Relaxed structures from a DFT study of the reaction AlH(CH3)2* → AlH(CH3)* + CH3* on Al/Rh-terminated RhAl(110) precovered with 3.0 PF3 per nm²

They can include metastable forms and reference structures, such as a clean host or a free molecule. Learned potentials proposed many of the starting structures, and made any amorphous part.

A slab (Al32F9P3Rh32), relaxed in rev-vdW-DF2 with the first 32 atoms held:
76
Lattice="10.3569 0 0 -3.4523 9.7646 0 0 0 25" pbc="T T F"
Rh 0.863 1.221 6
Al 3.452 1.221 6
Rh 6.042 1.221 6
Al 8.631 1.221 6
Al 0 3.662 6
Rh 2.589 3.662 6
Al 5.178 3.662 6
Rh 7.768 3.662 6
Rh -0.863 6.103 6
Al 1.726 6.103 6
Rh 4.315 6.103 6
Al 6.905 6.103 6
Al -1.726 8.544 6
Rh 0.863 8.544 6
Al 3.452 8.544 6
Rh 6.042 8.544 6
Al 0 0 8.114
Rh 2.589 0 8.114
Al 5.178 0 8.114
Rh 7.768 0 8.114
Rh -0.863 2.441 8.114
Al 1.726 2.441 8.114
Rh 4.315 2.441 8.114
Al 6.905 2.441 8.114
Al -1.726 4.882 8.114
Rh 0.863 4.882 8.114
Al 3.452 4.882 8.114
Rh 6.042 4.882 8.114
Rh -2.589 7.324 8.114
Al 0 7.324 8.114
Rh 2.589 7.324 8.114
Al 5.179 7.324 8.114
Rh 0.864 1.22 10.241
Rh 5.997 1.249 10.214
Al 8.621 1.203 10.244
Rh 2.633 3.637 10.212
Rh 7.815 3.631 10.212
Al 0.018 3.671 10.243
Al 5.195 3.68 10.242
Rh -0.863 6.104 10.176
Al 1.73 6.109 10.232
Rh 4.319 6.103 10.172
Al 6.905 6.099 10.237
Al -1.739 8.53 10.243
Al 3.444 8.545 10.234
Rh 6.04 8.538 10.173
Rh 0.816 8.576 10.214
Al 3.449 1.22 10.284
Rh 0.874 4.881 12.234
Rh 6.058 4.891 12.232
Rh 2.588 7.338 12.232
Rh 7.761 7.312 12.243
Rh 4.301 9.75 12.241
Al 6.923 2.425 12.339
Al 6.851 9.722 12.337
Al 1.74 2.465 12.373
Al -1.722 4.912 12.408
Al 3.442 4.958 12.382
Al 0.035 7.281 12.385
Al 1.744 9.734 12.438
Rh -0.848 2.432 12.458
Rh 4.348 2.485 12.482
Al 5.161 7.313 12.476
Rh -0.907 9.735 12.472
P 9.442 2.406 14.637
P 4.509 2.861 14.639
P -1.062 9.362 14.628
F 5.51 3.939 15.219
F -2.169 8.404 15.228
F 9.579 1.029 15.405
F 8.151 2.919 15.397
F 3.239 3.349 15.443
F 0.166 8.742 15.41
F 0.143 3.219 15.478
F 2.128 0.814 15.604
F 4.931 1.675 15.595
